Simulation summary

r2SCAN+rVV10 predicts that a-Ta0.51Al0.49O2.01 (remark: a learned potential made the glass; this method failed its lab check; its conductivities tend to be low) has a vibrational thermal conductivity at 600 K in the Allen–Feldman model of 0.901 W/mK.
r2SCAN+rVV10 gives a-Ge0.31Se0.46S0.23 (remark: a learned potential made the glass; this method failed its lab check; its conductivities tend to be low) a vibrational thermal conductivity at 600 K in the Allen–Feldman model of 0.151 W/mK.
r2SCAN+rVV10 predicts that amorphous Ge15Sb13Te72 (remark: a learned potential made the glass; this method failed its lab check; its conductivities tend to be low) has a vibrational thermal conductivity at 600 K in the Allen–Feldman model of 0.142 W/mK.
r2SCAN+rVV10 predicts that amorphous Al56Zr39Hf5 oxide (remark: a learned potential made the glass; this method failed its lab check; its conductivities tend to be low) has a vibrational thermal conductivity at 600 K in the Allen–Feldman model of 1.28 W/mK.
r2SCAN+rVV10 predicts that a-Zn0.54Ge0.3Mg0.09Ga0.07O1.335 (remark: a learned potential made the glass; this method failed its lab check; its conductivities tend to be low) has a vibrational thermal conductivity at 100 K in the Allen–Feldman model of 0.450 W/mK, a vibrational thermal conductivity at 150 K in the Allen–Feldman model of 0.581 W/mK, a vibrational thermal conductivity at 200 K in the Allen–Feldman model of 0.665 W/mK, a vibrational thermal conductivity at 250 K in the Allen–Feldman model of 0.722 W/mK, a vibrational thermal conductivity at 400 K in the Allen–Feldman model of 0.809 W/mK and a vibrational thermal conductivity at 500 K in the Allen–Feldman model of 0.835 W/mK.
r2SCAN+rVV10 gives a-Si0.54La0.4Zr0.06O1.8 (remark: a learned potential made the glass; this method failed its lab check; its conductivities tend to be low) a vibrational thermal conductivity at 100 K in the Allen–Feldman model of 0.354 W/mK, a vibrational thermal conductivity at 150 K in the Allen–Feldman model of 0.463 W/mK, a vibrational thermal conductivity at 200 K in the Allen–Feldman model of 0.538 W/mK, a vibrational thermal conductivity at 250 K in the Allen–Feldman model of 0.591 W/mK, a vibrational thermal conductivity at 400 K in the Allen–Feldman model of 0.683 W/mK and a vibrational thermal conductivity at 500 K in the Allen–Feldman model of 0.716 W/mK.
r2SCAN+rVV10 gives a-As0.35Sb0.31Te0.13Se0.21 (remark: a learned potential made the glass; this method failed its lab check; its conductivities tend to be low) a vibrational thermal conductivity at 100 K in the Allen–Feldman model of 0.141 W/mK, a vibrational thermal conductivity at 150 K in the Allen–Feldman model of 0.148 W/mK, a vibrational thermal conductivity at 200 K in the Allen–Feldman model of 0.151 W/mK, a vibrational thermal conductivity at 250 K in the Allen–Feldman model of 0.153 W/mK, a vibrational thermal conductivity at 400 K in the Allen–Feldman model of 0.154 W/mK and a vibrational thermal conductivity at 500 K in the Allen–Feldman model of 0.155 W/mK.
r2SCAN+rVV10 gives a-Ge0.4Te0.43S0.17 (remark: a learned potential made the glass; this method failed its lab check; its conductivities tend to be low) a vibrational thermal conductivity at 600 K in the Allen–Feldman model of 0.150 W/mK.
r2SCAN+rVV10 predicts that a-Ge0.19Se0.81 (remark: a learned potential made the glass; this method failed its lab check; its conductivities tend to be low) has a vibrational thermal conductivity at 600 K in the Allen–Feldman model of 0.131 W/mK.
r2SCAN+rVV10 predicts that a-Ge0.34As0.26Te0.09Se0.31 (remark: a learned potential made the glass; this method failed its lab check; its conductivities tend to be low) has a vibrational thermal conductivity at 600 K in the Allen–Feldman model of 0.175 W/mK.
r2SCAN+rVV10 predicts that a-La0.39Hf0.33Zr0.28O1.805 (remark: a learned potential made the glass; this method failed its lab check; its conductivities tend to be low) has a vibrational thermal conductivity at 600 K in the Allen–Feldman model of 0.902 W/mK.
r2SCAN+rVV10 predicts that a-In0.11Sn0.07S0.82 (remark: a learned potential made the glass; this method failed its lab check; its conductivities tend to be low) has a vibrational thermal conductivity at 600 K in the Allen–Feldman model of 0.198 W/mK.
r2SCAN+rVV10 gives a-Ge0.35Sb0.25S0.4 (remark: a learned potential made the glass; this method failed its lab check; its conductivities tend to be low) a vibrational thermal conductivity at 600 K in the Allen–Feldman model of 0.187 W/mK.
r2SCAN+rVV10 gives amorphous Ge13Sb7Se80 (remark: a learned potential made the glass; this method failed its lab check; its conductivities tend to be low) a vibrational thermal conductivity at 600 K in the Allen–Feldman model of 0.133 W/mK.
r2SCAN+rVV10 gives a-Si–N (73 at.% Si and 27 at.% N, mass density 2.443 g cm⁻³) (remark: a learned potential made the glass; this method failed its lab check; its conductivities tend to be low) a vibrational thermal conductivity at 600 K in the Allen–Feldman model of 0.899 W/mK.
r2SCAN+rVV10 predicts that a-Sn0.79Si0.13Zn0.08O1.92 (remark: a learned potential made the glass; this method failed its lab check; its conductivities tend to be low) has a vibrational thermal conductivity at 600 K in the Allen–Feldman model of 0.808 W/mK.
r2SCAN+rVV10 predicts that a-B-Si-N-H (30 at.% Si, 21 at.% N and 7 at.% H, balance B, mass density 2.657 g cm⁻³) (remark: a learned potential made the glass; this method failed its lab check; its conductivities tend to be low) has a vibrational thermal conductivity at 100 K in the Allen–Feldman model of 0.447 W/mK, a vibrational thermal conductivity at 150 K in the Allen–Feldman model of 0.687 W/mK, a vibrational thermal conductivity at 200 K in the Allen–Feldman model of 0.858 W/mK, a vibrational thermal conductivity at 250 K in the Allen–Feldman model of 0.979 W/mK, a vibrational thermal conductivity at 400 K in the Allen–Feldman model of 1.17 W/mK and a vibrational thermal conductivity at 500 K in the Allen–Feldman model of 1.23 W/mK.
r2SCAN+rVV10 predicts that glassy Hf25.8Ta6.5O67.7 (remark: a learned potential made the glass; this method failed its lab check; its conductivities tend to be low) has a vibrational thermal conductivity at 600 K in the Allen–Feldman model of 0.934 W/mK.
r2SCAN+rVV10 predicts that amorphous Zr82Sc18 oxide (remark: a learned potential made the glass; this method failed its lab check; its conductivities tend to be low) has a vibrational thermal conductivity at 600 K in the Allen–Feldman model of 1.27 W/mK.
r2SCAN+rVV10 gives a-Zn0.8Al0.2O1.1 (remark: a learned potential made the glass; this method failed its lab check; its conductivities tend to be low) a vibrational thermal conductivity at 100 K in the Allen–Feldman model of 0.439 W/mK, a vibrational thermal conductivity at 150 K in the Allen–Feldman model of 0.562 W/mK, a vibrational thermal conductivity at 200 K in the Allen–Feldman model of 0.645 W/mK, a vibrational thermal conductivity at 250 K in the Allen–Feldman model of 0.702 W/mK, a vibrational thermal conductivity at 400 K in the Allen–Feldman model of 0.789 W/mK and a vibrational thermal conductivity at 500 K in the Allen–Feldman model of 0.815 W/mK.
r2SCAN+rVV10 gives a-C-H (22 at.% H, balance C, mass density 2.661 g cm⁻³) (remark: a learned potential made the glass; the glass is under strong stress; this method failed its lab check; its conductivities tend to be low) a vibrational thermal conductivity at 600 K in the Allen–Feldman model of 2.91 W/mK.
r2SCAN+rVV10 gives a-Al0.76Si0.12Zr0.12O1.62 (remark: a learned potential made the glass; this method failed its lab check; its conductivities tend to be low) a vibrational thermal conductivity at 100 K in the Allen–Feldman model of 0.505 W/mK, a vibrational thermal conductivity at 150 K in the Allen–Feldman model of 0.780 W/mK, a vibrational thermal conductivity at 200 K in the Allen–Feldman model of 0.991 W/mK, a vibrational thermal conductivity at 250 K in the Allen–Feldman model of 1.15 W/mK, a vibrational thermal conductivity at 400 K in the Allen–Feldman model of 1.41 W/mK and a vibrational thermal conductivity at 500 K in the Allen–Feldman model of 1.50 W/mK.
r2SCAN+rVV10 gives a-Ti0.35Zr0.06Te0.59O2 (remark: a learned potential made the glass; this method failed its lab check; its conductivities tend to be low) a vibrational thermal conductivity at 600 K in the Allen–Feldman model of 0.776 W/mK.
r2SCAN+rVV10 predicts that a-SiZrOxNy (Si:Zr = 78:22, O:N = 24:76) (remark: a learned potential made the glass; this method failed its lab check; its conductivities tend to be low) has a vibrational thermal conductivity at 600 K in the Allen–Feldman model of 1.32 W/mK.